Relaxed structures from a DFT study of interstitial H at the coincidence interface of C54 TiSi2(001) with Si-terminated 3C-SiC(111)

They can include metastable forms and reference structures, such as a clean host or a free molecule. Learned potentials proposed many of the starting structures, and made any amorphous part.

A slab (C28HSi70Ti21, net moment 1 μB), relaxed in r2SCAN with the first 23 atoms held:
120
Lattice="7.1153 4.1324 0 -7.1577 4.1324 0 0 0 36.32" pbc="T T F"
Si 2.013 2.316 14.02
Si -1.06 2.913 13.993
Si 0.956 5.28 13.977
Si -2.12 5.855 14.02
Si -0.066 8.226 14.012
Si -4.133 3.515 14.056
Si 4.022 4.667 14.057
C -3.802 5.279 14.547
C 0.277 1.771 14.618
C -0.731 4.649 14.614
C -2.76 2.281 14.693
C 5.426 3.492 14.686
C 2.333 4.121 14.692
C 1.263 7.054 14.693
Ti -1.344 1.059 16.422
Si 0.933 2.021 16.514
Si -1.376 4.418 16.481
Ti 0.907 5.341 16.52
Si -3.173 2.805 16.6
Si 2.775 3.618 16.587
Si -6.112 3.726 16.58
Si -1.448 6.82 16.588
Ti -3.806 5.271 16.728
Si 2.006 2.319 6.502
Si -1.057 2.916 6.504
Si -4.112 3.499 6.5
Si 4.035 4.677 6.502
Si 0.969 5.273 6.504
Si -2.089 5.854 6.5
Si -0.063 8.227 6.503
C 0.304 1.733 7.103
C -2.753 2.316 7.102
C 5.397 3.494 7.097
C 2.332 4.092 7.099
C -0.728 4.682 7.11
C -3.79 5.272 7.101
C 1.302 7.046 7.101
Si 0.304 1.729 9.001
Si -2.756 2.318 8.999
Si 5.394 3.498 8.995
Si 2.331 4.09 8.997
Si -0.733 4.682 9.002
Si -3.791 5.273 8.999
Si 1.302 7.044 9
C -1.395 1.134 9.616
C 3.695 2.912 9.617
C 0.629 3.503 9.615
C -2.433 4.092 9.619
C -5.487 4.682 9.621
C 2.664 5.857 9.62
C -0.396 6.454 9.614
Si -1.398 1.135 11.506
Si 3.695 2.909 11.511
Si 0.625 3.494 11.5
Si -2.439 4.093 11.511
Si -5.484 4.684 11.516
Si 2.671 5.859 11.511
Si -0.405 6.46 11.501
C 1.986 2.336 12.121
C -1.083 2.905 12.113
C -4.131 3.482 12.143
C 0.964 5.272 12.117
C -2.089 5.87 12.121
C -0.07 8.229 12.126
C 4.029 4.672 12.152
Ti -0.231 3.202 18.56
Si -0.169 0.465 18.717
Si -2.613 1.71 18.68
Ti -4.902 3.175 18.682
Ti 4.454 3.219 18.678
Si 2.185 4.675 18.696
Si -0.29 5.94 18.739
Si 2.099 1.776 18.828
Si -2.562 4.63 18.831
Si -0.262 1.812 20.803
Ti -2.6 3.164 20.849
Si -0.194 4.579 20.81
Ti 2.148 3.23 20.855
Si -4.97 4.563 20.861
Si 4.582 4.581 20.864
Si 2.084 5.944 20.861
Si -2.64 5.968 20.865
Ti -0.247 7.334 20.866
Ti 0.967 1.129 22.97
Si -1.374 2.532 22.975
Si 3.365 2.525 22.976
Si -3.818 3.868 22.975
Si 0.92 3.865 22.977
Si 5.687 3.864 22.995
Ti -1.419 5.265 22.973
Ti 3.33 5.264 22.989
Si 0.979 6.662 22.99
Ti -1.404 1.137 25.109
Si -3.785 2.543 25.112
Si 1.003 2.528 25.077
Si -6.206 3.859 25.121
Si -1.458 3.863 25.082
Si 3.321 3.859 25.112
Ti -3.8 5.266 25.094
Ti 0.945 5.261 25.111
Si -1.39 6.661 25.13
Si -0.185 0.469 27.245
Si -2.645 1.81 27.233
Si 2.136 1.827 27.204
Ti -0.23 3.182 27.201
Si -2.588 4.576 27.223
Si 2.184 4.575 27.221
Ti -4.996 3.191 27.313
Ti 4.538 3.194 27.289
Si -0.272 5.895 27.295
Ti 2.169 3.226 29.347
Si -4.9 4.765 29.321
Si -0.21 1.822 29.375
Ti -2.614 3.187 29.363
Si -0.185 4.402 29.423
Si 4.635 4.705 29.36
Si -2.548 5.806 29.367
Si 1.945 5.853 29.437
Ti -0.208 7.374 29.396
H 1.128 6.656 30.622

A slab (C28HSi70Ti21, net moment 7 μB), relaxed in r2SCAN with the first 23 atoms held:
120
Lattice="7.1153 4.1324 0 -7.1577 4.1324 0 0 0 36.32" pbc="T T F"
Si 2.013 2.316 14.02
Si -1.06 2.913 13.993
Si 0.956 5.28 13.977
Si -2.12 5.855 14.02
Si -0.066 8.226 14.012
Si -4.133 3.515 14.056
Si 4.022 4.667 14.057
C -3.802 5.279 14.547
C 0.277 1.771 14.618
C -0.731 4.649 14.614
C -2.76 2.281 14.693
C 5.426 3.492 14.686
C 2.333 4.121 14.692
C 1.263 7.054 14.693
Ti -1.344 1.059 16.422
Si 0.933 2.021 16.514
Si -1.376 4.418 16.481
Ti 0.907 5.341 16.52
Si -3.173 2.805 16.6
Si 2.775 3.618 16.587
Si -6.112 3.726 16.58
Si -1.448 6.82 16.588
Ti -3.806 5.271 16.728
Si 2.005 2.319 6.497
Si -1.055 2.909 6.499
Si -4.116 3.5 6.498
Si 4.033 4.681 6.497
Si 0.972 5.271 6.499
Si -2.091 5.861 6.495
Si -0.061 8.222 6.5
C 0.308 1.728 7.106
C -2.754 2.319 7.103
C 5.396 3.499 7.101
C 2.334 4.09 7.102
C -0.728 4.681 7.101
C -3.789 5.272 7.103
C 1.303 7.042 7.105
Si 0.305 1.727 9.002
Si -2.756 2.319 9
Si 5.394 3.5 8.996
Si 2.332 4.089 8.999
Si -0.733 4.682 8.997
Si -3.791 5.273 8.999
Si 1.302 7.042 9.002
C -1.395 1.136 9.617
C 3.696 2.912 9.618
C 0.629 3.503 9.613
C -2.432 4.092 9.618
C -5.486 4.681 9.623
C 2.665 5.856 9.621
C -0.397 6.454 9.614
Si -1.398 1.135 11.507
Si 3.695 2.909 11.511
Si 0.625 3.495 11.499
Si -2.438 4.093 11.511
Si -5.484 4.683 11.517
Si 2.671 5.859 11.512
Si -0.405 6.46 11.5
C 1.986 2.336 12.121
C -1.083 2.905 12.113
C -4.13 3.482 12.143
C 0.964 5.273 12.117
C -2.089 5.87 12.121
C -0.07 8.229 12.125
C 4.029 4.672 12.152
Ti -0.23 3.203 18.56
Si -0.169 0.466 18.717
Si -2.613 1.712 18.681
Ti -4.901 3.177 18.682
Ti 4.454 3.221 18.678
Si 2.186 4.676 18.695
Si -0.289 5.941 18.739
Si 2.1 1.777 18.828
Si -2.561 4.632 18.831
Si -0.262 1.814 20.802
Ti -2.599 3.166 20.849
Si -0.193 4.581 20.81
Ti 2.149 3.232 20.855
Si -4.969 4.566 20.861
Si 4.583 4.583 20.864
Si 2.085 5.946 20.861
Si -2.639 5.97 20.865
Ti -0.246 7.336 20.866
Ti 0.968 1.132 22.97
Si -1.373 2.534 22.975
Si 3.366 2.527 22.976
Si -3.817 3.871 22.975
Si 0.921 3.868 22.977
Si 5.688 3.866 22.995
Ti -1.418 5.268 22.973
Ti 3.331 5.267 22.989
Si 0.98 6.664 22.99
Ti -1.403 1.14 25.109
Si -3.783 2.546 25.112
Si 1.004 2.531 25.077
Si -6.205 3.862 25.12
Si -1.456 3.866 25.082
Si 3.322 3.862 25.112
Ti -3.798 5.269 25.093
Ti 0.947 5.264 25.111
Si -1.388 6.664 25.13
Si -0.183 0.473 27.244
Si -2.643 1.813 27.233
Si 2.138 1.83 27.204
Ti -0.228 3.186 27.201
Si -2.587 4.579 27.223
Si 2.186 4.58 27.221
Ti -4.994 3.195 27.312
Ti 4.54 3.198 27.289
Si -0.27 5.899 27.295
Ti 2.17 3.229 29.346
Si -4.898 4.767 29.321
Si -0.209 1.825 29.375
Ti -2.611 3.19 29.363
Si -0.183 4.407 29.422
Si 4.635 4.709 29.359
Si -2.546 5.808 29.366
Si 1.948 5.858 29.436
Ti -0.207 7.377 29.396
H 1.133 6.66 30.622
